Computed values

Task: estimate the DFT (PBEsol) result for Cs$_{2}$RhF$_{6}$ (P-3m1, No. 164).
Answer: ΔH$_{f}$ -2.24 eV atom⁻¹

Q: What does optB86b-vdW give for Nb2V2B3 (C2/m) (remark: doubtful: it includes the strain energy of another functional's geometry)?
A: The ΔH$_{f}$ is -0.37 eV atom⁻¹.